| Crystal | Symmetry | Case | Functional | Remark | Result | measured |
|---|---|---|---|---|---|---|
| WInO$_4$ | Cmmm, no. 65 | +1% axial strain in the [010] direction | r2SCAN | - | unit cell dimension a 6.785 Å; lattice parameter b 7.077 Å; c-axis lattice parameter 3.046 Å; density 8.233 g/cm^3; mean nearest-neighbor separation 1.985 Å; shortest W–neighbor distance in the first coordination shell 1.900 Å | - |
| Ti6Si2BC | C2/m | - | PET-OMat-S (machine-learned potential) | - | minimum optical phonon frequency ω$_{min}$ at the Γ point (imaginary modes negative) 169.3 cm^-1 | - |
| Ta$_2$Mo$_9$ | C2/m, no. 12 | applied [001]–[010] shear of +2.25% | r2SCAN | - | average DOS within approximately ±0.4 eV of the Fermi level 0.481 states/eV per atom; strain energy E$_s$ 2.697 meV per atom; stress in shear 2.391 GPa | - |
| Pt2In3 | P-3m1 | - | PBEsol | - | atomic volume 20 A^3/atom | - |
| cristobalite-type germanium dioxide | P4$_1$2$_1$2, no. 92 | -0.8% axial strain in the [110] direction | evGW0@r²SCAN | - | computed energy band gap 6.7 eV | unstrained GeO2 (rutile, P42/mnm): band gap = 4.6 eV |
| HgZn3SSe3 | Cm | +2.4% biaxial strain in the (001) plane | PBEsol | - | computed E$_g$^dir 0.520 eV | - |
| C$_6$HI$_2$N$_3$O$_6$ | C2, no. 5 | at 1.5 GPa | PBEsol+D3(BJ) | doubtful | hole eff. mass (directional harmonic avg.) 2.420 m₀ | - |
| TaCo$_2$Ni | I$\bar{4}$m2, no. 119 | applied [100]–[001] shear of +1.5% | EAM (force field) | - | strain energy E$_s$ 0.853 meV per atom; stress in shear 1.494 GPa | - |
| Zn$_2$GeTe$_4$ | I$\bar{4}$2m, no. 121 | - | PBE0 | - | atomic volume 31 A^3/atom | - |
| NbRu2Cu | P4/mmm | - | SCAN+rVV10 | - | heat of formation -0.1 eV per atom | - |
| Ti$_2$ZrCo$_3$ | P4/mmm, no. 123 | - | HSEsol | - | computed energy band gap 0.0 eV | - |
| Ge$_2$Sn$_3$ZnO$_6$ | P4mm, no. 99 | at 2 GPa | evGW@r²SCAN | - | computed E$_g$^dir 1.838 eV | - |
| K$_2$MnFeC$_6$N$_6$ | Fm$\bar{3}$m, no. 225 | - | r2SCAN | - | heat of formation -0.2 eV per atom | - |
| Co3CuInBi | P3m1 | - | PBEsol+DMFT | - | maximum PM-phase persistent d-shell moment 0.420 μB; largest instantaneous d-shell magnetic moment 1.415 μB; ratio of the quasiparticle effective mass to the band mass 1.764 | - |
| Al2Ge2O7 | C2/c | - | r2SCAN | - | hole eff. mass (directional harmonic avg.) 4.696 m₀ | - |
| Sr$_2$Pd$_2$Ag | C2/c, no. 15 | - | rVV10 | doubtful: it includes the strain energy of another functional's geometry | heat of formation -0.6 eV per atom | - |
| Ag$_3$AuSe$_6$ | P$\bar{1}$, no. 2 | - | LDA | - | average DOS within approximately ±0.2 eV of the Fermi level 0.467 states/eV per atom | - |
| Mo$_3$CAs | Cmcm, no. 63 | (001) biaxial strain, ε = +1% | r2SCAN | - | d$_{max}$ from Mo to its first coordination shell 2.135 Å; out-of-plane strain ε$_⊥$ for the (001) orientation -0.800 % | - |
| ZrPd$_6$Bi | P4/mmm, no. 123 | - | BEEF-vdW | - | atomic volume 17 A^3/atom | - |
| BaRu$_2$BiP | I4mm, no. 107 | - | PBEsol | - | heat of formation -0.5 eV per atom | - |
| VNbCN | C2/m, no. 12 | - | mBEEF | doubtful: it includes the strain energy of another functional's geometry | heat of formation -0.8 eV per atom | - |
| ordered Na$_{0.5}$Li$_{0.5}$NbS$_2$ | P$\bar{3}$m1, no. 164 | - | PET-OMat-S (machine-learned potential) | - | elastic stiffness coefficient c$_{44}$ 42.17 GPa; Poisson's ratio (Voigt–Reuss–Hill average) 0.240; v$_L$ (polycrystal) 5.795 km s⁻¹; polycrystalline transverse sound velocity 3.391 km s⁻¹; Debye temperature from elastic constants 434.3 K | - |
| RuRhCo$_6$ | Pmm2, no. 25 | (001) biaxial strain, ε = +1% | PBEsol | - | d$_{max}$ from Rh to its first coordination shell 2.575 Å; out-of-plane strain ε$_⊥$ for the (001) orientation -0.731 % | - |
| Ni$_2$Sn$_3$ | P$\bar{3}$m1, no. 164 | using the Ni$_2$In$_3$ cell parameters | MS1 | - | average DOS within approximately ±0.2 eV of the Fermi level 0.488 states/eV per atom | - |